Computed values

At the HSE06 on r²SCAN geometries level, an O atom (bonded to 3 In; 3.11 Å from the defect) at interstitial H (charge -1; as a hydroxyl; nearest metals Ga at 2.6 Å, In at 2.6 Å, In at 2.6 Å, In at 2.7 Å and In at 3.2 Å) in amorphous In-Ga oxide (In:Ga = 1:1) (remark: such values missed their lab check; a learned potential made the glass; it may ionize in a larger cell; metals trap two of the electrons, and in HSE06 such forms are almost never as stable as charge +1; the sign means little, as η is near 1) shows a C_Q(¹⁷O) of 3.89 MHz.
At the LAK on r²SCAN geometries level, an O atom (bonded to 4 In; 3.37 Å from the defect) at interstitial H (charge -1; as a hydroxyl; nearest metals Ga at 2.5 Å, Ga at 2.5 Å, In at 2.5 Å, In at 2.6 Å and In at 2.7 Å) in amorphous In-Ga-O with In:Ga = 3:1 (remark: such values missed their lab check; a learned potential made the glass; metals trap two of the electrons, and in HSE06 such forms are almost never as stable as charge +1) shows a C_Q(¹⁷O) of -1.62 MHz.
At the r2SCAN meta-GGA level, an O atom (bonded to 2 Ga and 1 Zn at 1.80 to 1.92 Å) in InGaZnO<sub>4</sub> in the amorphous state (defect-free, quenched sample 1) (remark: such values missed their lab check; a learned potential made the glass) shows a C_Q(¹⁷O) of 3.73 MHz and an electric field gradient asymmetry parameter of 0.19.
At the HSE06 on r²SCAN geometries level, an O atom (bonded to 2 In and 1 Ga; 1.97 Å from the defect) at interstitial H (charge +1; as a hydroxyl; nearest metals Zn at 2.4 Å, Zn at 2.5 Å, In at 2.8 Å, Ga at 3.0 Å and In at 3.1 Å) in a-In–Ga–Zn–O with cation ratio In:Ga:Zn = 2:1:2 (remark: such values missed their lab check; a learned potential made the glass) shows a C_Q(¹⁷O) of 3.53 MHz.
According to r2SCAN meta-GGA, an O atom (bonded to 2 In and 2 Ga; 2.97 Å from the defect) at an O vacancy (charge +2; the missing O was bonded to 3 In and 1 Ga; nearest metals Ga at 2.1 Å, In at 2.5 Å, In at 2.5 Å, In at 2.6 Å and Zn at 2.8 Å) in a-In–Ga–Zn–O with cation ratio In:Ga:Zn = 4:1:1 (remark: such values missed their lab check; a learned potential made the glass) has a C_Q(¹⁷O) of -3.38 MHz and an electric field gradient asymmetry parameter of 0.88.
At the r2SCAN meta-GGA level, an O atom (bonded to 1 In and 2 Ga at 1.80 to 2.08 Å) in a-In–Ga–Zn–O with cation ratio In:Ga:Zn = 1:3:2 (defect-free, quenched sample 4) (remark: such values missed their lab check; a learned potential made the glass) shows a C_Q(¹⁷O) of 5.00 MHz and an electric field gradient asymmetry parameter of 0.34.
According to r²SCAN with semicore states, an O atom (bonded to 2 In and 2 Zn at 1.92 to 2.41 Å) in amorphous In-Zn oxide (In:Zn = 1:2) (defect-free, quenched sample 2) (remark: such values missed their lab check; a learned potential made the glass) has a C_Q(¹⁷O) of 3.35 MHz.
At the r2SCAN meta-GGA level, an O atom (bonded to 3 In and 1 Zn; 3.62 Å from the defect) at an O vacancy (charge 0; the missing O was bonded to 2 In and 2 Zn; nearest metals In at 1.8 Å, Zn at 2.0 Å, Zn at 2.1 Å, In at 2.4 Å and Zn at 3.2 Å) in a-In–Ga–Zn–O with cation ratio In:Ga:Zn = 3:1:1 (remark: such values missed their lab check; a learned potential made the glass) shows a C_Q(¹⁷O) of 1.88 MHz and an electric field gradient asymmetry parameter of 0.71.
At the r²SCAN with semicore states level, an O atom (bonded to 2 In and 1 Ga at 1.84 to 2.14 Å) in a-In–Ga–Zn–O with cation ratio In:Ga:Zn = 2:2:1 (defect-free, quenched sample 8) (remark: such values missed their lab check; a learned potential made the glass) shows a C_Q(¹⁷O) of 5.16 MHz.
According to HSE06 on r²SCAN geometries, an O atom (bonded to 4 In; 3.97 Å from the defect) at an O vacancy holding one H (charge -1; as H on metal; the missing O was bonded to 1 In, 1 Ga and 2 Zn; nearest metals In at 1.4 Å, In at 2.1 Å, In at 2.1 Å, Zn at 3.0 Å and Ga at 3.4 Å) in a-In–Ga–Zn–O with cation ratio In:Ga:Zn = 4:2:3 (remark: such values missed their lab check; a learned potential made the glass; metals trap two of the electrons, and in HSE06 such forms are almost never as stable as charge +1) has a C_Q(¹⁷O) of 2.42 MHz.
According to LAK on r²SCAN geometries, an O atom (of a hydroxyl; neighbours Zn at 1.94 Å (which has 4 O), Zn at 2.07 Å (3 O), Ga at 2.34 Å (5 O); H at 0.979 Å; 0.98 Å from the defect) at interstitial H (charge -1; as a hydroxyl; nearest metals Zn at 2.4 Å, Zn at 2.5 Å, Ga at 2.8 Å, Ga at 2.9 Å and Zn at 2.9 Å) in a-In–Ga–Zn–O with cation ratio In:Ga:Zn = 1:3:6 (remark: such values missed their lab check; a learned potential made the glass; it may ionize in a larger cell; metals trap two of the electrons, and in HSE06 such forms are almost never as stable as charge +1) has a C_Q(¹⁷O) of -5.45 MHz and an electric field gradient asymmetry parameter of 0.47.
At the r²SCAN with semicore states level, an O atom (bonded to 2 Ga and 1 Zn at 1.85 to 2.05 Å) in amorphous Ga-Zn oxide (Ga:Zn = 1:1) (defect-free, quenched sample 2) (remark: such values missed their lab check; a learned potential made the glass) shows a C_Q(¹⁷O) of 5.50 MHz.